Calculations on orthorhombic InGaPAs in Pmn21, No. 31 (biaxially strained by -2% in the (001) plane) with PET-MAD-S 1.6+D3(BJ) (machine-learned potential) yield an elastic strain energy of 5.868 meV/atom and an average in-plane stress (tensile positive) of -2.016 GPa. Calculations on VFe2Al in Fm-3m (-1% biaxial strain in the (110) plane) with DFT (PBE) yield an elastic strain energy of 3.563 meV/atom and an average in-plane stress (tensile positive) of -4.764 GPa. Calculations on cubic ordered Al0.75Ga0.25Bi in P-43m, No. 215 (biaxially strained by -1% in the (001) plane) with PET-MAD-S 1.6 (machine-learned potential) yield an elastic strain energy of 1.411 meV/atom and an average in-plane stress (tensile positive) of -0.674 GPa. Calculations on Na2CO3 in C2/m (+2% biaxial strain in the (010) plane) with r2SCAN meta-GGA yield an elastic strain energy of 2.489 meV/atom and an average in-plane stress (tensile positive) of 1.790 GPa. Calculations on alpha-quartz SiO2 in P3221 (+2% uniaxial strain along [0001], other dimensions held) with MACE-MPA-0 (machine-learned potential) yield an elastic strain energy of 1.540 meV/atom and an applied uniaxial stress (σ > 0 for tension) of 1.844 GPa. With DFT (PBE), we obtain for tetragonal In4NP2Sb in P-4m2, No. 115 (strained +4.5% in shear between [001] and [100]) an elastic strain energy of 5.107 meV/atom and a σ_shear of 1.417 GPa. Calculations on tetragonal GaSb (gallium(III) antimonide) in I-4m2, No. 119 (uniaxially strained by -1.5% along [110]) with DFT (PBEsol) (remark: doubtful) yield an elastic strain energy of 2.172 meV/atom. With SevenNet-l3i5 (machine-learned potential), we obtain for monoclinic Ir2Ni6GeSi7 in Pm, No. 6 (biaxially strained by -1% in the (001) plane) an elastic strain energy of 1.570 meV/atom and an average in-plane stress (tensile positive) of -1.973 GPa. Calculations on tetragonal ordered Sn0.5Ge0.5O2 in P-421m, No. 113 (strained +1.12% in shear between [100] and [001]) with PBE+D3 yield an elastic strain energy of 0.409 meV/atom and a σ_shear of 1.026 GPa. Calculations on cubic Ca3SbN in Pm-3m, No. 221 (uniaxially strained by +2% along [110]) with PET-OMat-S (machine-learned potential) yield an elastic strain energy of 3.164 meV/atom and an applied uniaxial stress (σ > 0 for tension) of 2.172 GPa. Calculations on tetragonal Zr2GeSiO8 in I-4, No. 82 (uniaxially strained by +0.8% along [100]) with DFT (PBE) yield an elastic strain energy of 0.516 meV/atom and an applied uniaxial stress (σ > 0 for tension) of 2.197 GPa. With GFN1-xTB (tight binding), we obtain for Ge5Si3 in P3m1 (-1% uniaxial strain along [11-20]) an elastic strain energy of 0.789 meV/atom and an applied uniaxial stress (σ > 0 for tension) of -1.077 GPa. With DFT (PBE), we obtain for rhombohedral ordered NaCl0.5Br0.5 in R-3m, No. 166 (biaxially strained by +2% in the (10-10) plane, cell otherwise fixed) an elastic strain energy of 2.171 meV/atom and an average in-plane stress (tensile positive) of 0.932 GPa. Calculations on hexagonal FeCo9 in P-6m2, No. 187 (+4.5% strain along the [1-100] axis, no transverse cell relaxation) with MEAM (force field) yield an elastic strain energy of 19.89 meV/atom and an applied uniaxial stress (σ > 0 for tension) of 12.10 GPa. With SevenNet-l3i5 (machine-learned potential), we obtain for orthorhombic Ta2O5 (ditantalum pentoxide) in Pbam, No. 55 (biaxially strained by -3% in the (001) plane, cell otherwise fixed) an elastic strain energy of 4.987 meV/atom and an average in-plane stress (tensile positive) of -2.250 GPa. Calculations on cubic In6PtGe2O9 in Fm-3m, No. 225 (biaxially strained by +1.5% in the (001) plane) with SevenNet-l3i5 (machine-learned potential) yield an elastic strain energy of 2.647 meV/atom and an average in-plane stress (tensile positive) of 1.894 GPa. With PET-OMAD-S (machine-learned potential), we obtain for monoclinic Pb6S3SeTe2 in C2/m, No. 12 (biaxially strained by +1% in the (100) plane) an elastic strain energy of 1.500 meV/atom and an average in-plane stress (tensile positive) of 0.825 GPa. With PET-OMat-S (machine-learned potential), we obtain for orthorhombic NbW3C2N2 in Pmm2, No. 25 (biaxially strained by +2% in the (001) plane) an elastic strain energy of 20.64 meV/atom and an average in-plane stress (tensile positive) of 14.97 GPa. With DFT (PBE), we obtain for zinc-blende ZnSe (biaxially strained by -4.5% in the (001) plane, cell otherwise fixed) an elastic strain energy of 42.85 meV/atom and an average in-plane stress (tensile positive) of -6.965 GPa. Calculations on orthorhombic ordered Ge0.25Si0.75O2 in Cmmm, No. 65 (biaxially strained by -0.8% in the (001) plane) with rigid-ion Morse (force field) yield an elastic strain energy of 1.507 meV/atom and an average in-plane stress (tensile positive) of -3.599 GPa. Calculations on Cu2S in Pn-3m (+1.5% biaxial strain in the (001) plane) with DFT-LDA yield an elastic strain energy of 0.007 meV/atom and an average in-plane stress (tensile positive) of 0.058 GPa. With PET-OMAD-S (machine-learned potential), we obtain for monoclinic ordered CdSe0.5Te0.5 in Cm, No. 8 (biaxially strained by +2% in the (001) plane) an elastic strain energy of 5.631 meV/atom and an average in-plane stress (tensile positive) of 1.427 GPa. Calculations on rhombohedral MgCdZn2O4 in R3m, No. 160 (biaxially strained by +1.5% in the (0001) plane, cell otherwise fixed) with SevenNet-0 (machine-learned potential) yield an elastic strain energy of 4.571 meV/atom and an average in-plane stress (tensile positive) of 3.523 GPa. With RPBE, we obtain for tetragonal BaSrHf2O6 in P4/mmm, No. 123 (uniaxially strained by +2% along [110]) an elastic strain energy of 3.880 meV/atom and an applied uniaxial stress (σ > 0 for tension) of 4.437 GPa. With MACE-MPA-0 (machine-learned potential), we obtain for orthorhombic Pb2TiSnO6 in Pmm2, No. 25 (strained +1.12% in shear between [100] and [001]) an elastic strain energy of -1.020 meV/atom and a σ_shear of -0.445 GPa. With DFT (PBEsol), we obtain for monoclinic SrHfTa2O8 in Cm, No. 8 (biaxially strained by +1.5% in the (001) plane) an elastic strain energy of 3.131 meV/atom and an average in-plane stress (tensile positive) of 2.875 GPa. With DFT-LDA, we obtain for rhombohedral MoSTe in R3m, No. 160 (biaxially strained by +3% in the (0001) plane) an elastic strain energy of 24.05 meV/atom and an average in-plane stress (tensile positive) of 6.043 GPa. With MACE-MPA-0 (machine-learned potential), we obtain for ZrTi3Si4 in Pm (-1% uniaxial strain along [010]) an elastic strain energy of 0.984 meV/atom and an applied uniaxial stress (σ > 0 for tension) of -2.010 GPa. With MACE-MPA-0+D3(BJ) (machine-learned potential), we obtain for orthorhombic TiSiO4 (titanium orthosilicate) in Cmmm, No. 65 (biaxially strained by +1% in the (001) plane) an elastic strain energy of 2.485 meV/atom and an average in-plane stress (tensile positive) of 4.290 GPa. Calculations on tetragonal BaSrTi2O6 (BST 50/50) in P4mm, No. 99 (uniaxially strained by -0.8% along [110]) with PET-MAD-S 1.6+D3(BJ) (machine-learned potential) yield an elastic strain energy of 0.691 meV/atom and an applied uniaxial stress (σ > 0 for tension) of -2.283 GPa. Calculations on monoclinic In3Al3As2Sb4 in Cm, No. 8 (+2.25% strain along the [001] axis, no transverse cell relaxation) with SevenNet-0 (machine-learned potential) yield an elastic strain energy of 3.310 meV/atom and an applied uniaxial stress (σ > 0 for tension) of 1.500 GPa. With MACE-MPA-0 (machine-learned potential), we obtain for monoclinic ordered AlAs0.875Sb0.125 in Pm, No. 6 (uniaxially strained by -2.4% along [010]) an elastic strain energy of 4.003 meV/atom and an applied uniaxial stress (σ > 0 for tension) of -2.189 GPa.